tetragonal MgLaY (I4mm), Ca_Mg defect, 1 in 9 | GGA-PBEsol | DOS within ~0.4 eV of EF: 1.168 states/eV per atom
D019 Ni3In, Ru_In defect, 1 in 6 | GGA-PBEsol | DOS within ~0.4 eV of EF: 1.261 states/eV per atom | total spin moment ms of the cell: 0.000 Bohr magnetons | maximum local spin moment: 0.000 Bohr magnetons
orthorhombic Ca2IrPt3Al4 (C222), Sn_Al defect (site 1 of 3), 1 in 12 | HSE | DOS within ~0.4 eV of EF: 0.321 states/eV per atom
orthorhombic Sr2Ir4InGe3 (C222), As_Ge defect (4-fold site), 1 in 9 | LDA | DOS within ~0.4 eV of EF: 0.466 states/eV per atom
trigonal BaSbAs (P3m1), Al_As defect, 1 in 9 | r²SCAN (remark: doubtful: the cells may differ in a second way, such as a distortion that only some of them made, so their differences needn't come from the stated change) | DOS within ~0.4 eV of EF: 0.402 states/eV per atom
WMoIr3Co3 (P-6m2), Pd substituting for Co, 1 in 9 | BEEF-vdW | DOS within ~0.4 eV of EF: 0.754 states/eV per atom | spin polarisation near the Fermi level: -1.74 % | total spin moment ms of the cell: 6.923 Bohr magnetons | maximum local spin moment: 1.014 Bohr magnetons
orthorhombic CaMg3La2Pt4 (C222) | r²SCAN | DOS within ~0.4 eV of EF: 0.503 states/eV per atom | ΔH_mix relative to Mg2LaPt2 (I4/mmm) and Ca2LaPt2 (I4/mmm): 11.48 meV atom⁻¹
CaLaPt4Sn2 (P-6m2), Pb substituting for Sn, 1 in 8 | v2-sregTM | DOS within ~0.4 eV of EF: 0.502 states/eV per atom
tetragonal Mg14InBi (P4/mmm), Mg_i (q = 0) defect, 32-atom cell | AM05 | DOS within ~0.4 eV of EF: 0.413 states/eV per atom
PtTa2S4Se2, 2D form | LDA | DOS within ~0.4 eV of EF: 0.145 states/eV per atom
tetragonal NbAl2W12 (I4/m) | HISS | DOS within ~0.4 eV of EF: 0.312 states/eV per atom | ΔH_mix relative to AlW4 (I4/m) and NbW4 (I4/m): 10.75 meV atom⁻¹
tetragonal RuRhNi2Al4 (P4/mmm) | WC | DOS within ~0.4 eV of EF: 0.445 states/eV per atom
monoclinic LiLa2ReO6 (P21/c), v_Re (q = 0) defect, 40-atom cell | GGA-PBEsol (remark: doubtful: the moment doesn't fit the electron count, so bands are partly filled on this k-mesh) | DOS within ~0.4 eV of EF: 0.400 states/eV per atom | spin polarisation near the Fermi level: 14.12 % | total spin moment ms of the cell: 0.846 Bohr magnetons | maximum local spin moment: 0.146 Bohr magnetons
tetragonal CuMn4GaSe8 (I-4m2), v_Se (q = 0) defect (next to 1 Cu and 3 Mn), 28-atom cell | HSE | DOS within ~0.4 eV of EF: 0.232 states/eV per atom | spin polarisation near the Fermi level: 94.40 % | total spin moment ms of the cell: 33.97 Bohr magnetons | maximum local spin moment: 4.283 Bohr magnetons
orthorhombic TiNbMo6 (Amm2), H_i (q = 0) defect, 32-atom cell | optB88-vdW | DOS within ~0.4 eV of EF: 0.600 states/eV per atom
tetragonal TiIr2Ga (P4/mmm) | r²SCAN | DOS within ~0.4 eV of EF: 0.456 states/eV per atom
trigonal CoSi4 (P3121), v_Co (q = 0) defect, 30-atom cell | optPBE-vdW (remark: doubtful: the average over energy may be far from the value at the Fermi level itself, and can even change the other way) | DOS within ~0.4 eV of EF: 0.302 states/eV per atom
Pd2AgZn (P4/mmm) | MS-B86bl | DOS within ~0.4 eV of EF: 0.257 states/eV per atom
TiMo3Se8 (P-6m2), As substituting for Se (site 2 of 4), 1 in 24 | r²SCAN | DOS within ~0.4 eV of EF: 0.258 states/eV per atom
tetragonal BaRh2GaAs (I4mm), Bi_As defect, 1 in 5 | r²SCAN | DOS within ~0.4 eV of EF: 0.345 states/eV per atom
orthorhombic Pt5NiAs (Pmmm), Sb_As defect, 1 in 4 | HISS (remark: doubtful: the run may have ended in a false, metastable or unconverged electronic or spin state) | DOS within ~0.4 eV of EF: 0.324 states/eV per atom | total spin moment ms of the cell: 0.020 Bohr magnetons | maximum local spin moment: 1.689 Bohr magnetons
Ca2Pd6Si (R-3m) | GGA-PBEsol | DOS within ~0.4 eV of EF: 0.242 states/eV per atom
trigonal Ba3InSb2O9 (P-3m1), v_Ba (q = 0) defect (site 1 of 2), 45-atom cell | GGA-PBEsol | DOS within ~0.4 eV of EF: 0.034 states/eV per atom
TiCu4 (Pnma), (100) surface, 6.7 Å film | GGA-PBEsol | DOS within ~0.4 eV of EF: 0.660 states/eV per atom
NaMo6Se8 (R-3) | GFN1-xTB (tight binding) | DOS within ~0.4 eV of EF: 0.818 states/eV per atom
cubic ScFe4Ga (F-43m), Cu_Fe defect, 1 in 16 | r²SCAN | DOS within ~0.4 eV of EF: 0.724 states/eV per atom | spin polarisation near the Fermi level: -31.65 % | total spin moment ms of the cell: 33.22 Bohr magnetons | maximum local spin moment: 2.567 Bohr magnetons
hexagonal Ti5In (P-62m), In_Ti (q = 0) defect (next to 2 In and 10 Ti), 36-atom cell | r²SCAN | DOS within ~0.4 eV of EF: 1.010 states/eV per atom
tetragonal VAgGa (P4/nmm), W_V defect, 1 in 8 | HSEsol | DOS within ~0.4 eV of EF: 0.313 states/eV per atom
1T-VSe2 | rev-vdW-DF2 | DOS within ~0.4 eV of EF: 0.662 states/eV per atom | spin polarisation near the Fermi level: 3.30 % | maximum local spin moment: 0.454 Bohr magnetons
rhombohedral TiV7 (R-3m), Ta_Ti defect, 1 in 4 | SOGGA | DOS within ~0.4 eV of EF: 1.628 states/eV per atom
orthorhombic ScHf3Pt2 (Pmc21) | BLYP | DOS within ~0.4 eV of EF: 0.701 states/eV per atom
trigonal Sc6IrTe2 (P31m), Se_Te defect, 1 in 12 | r²SCAN | DOS within ~0.4 eV of EF: 0.865 states/eV per atom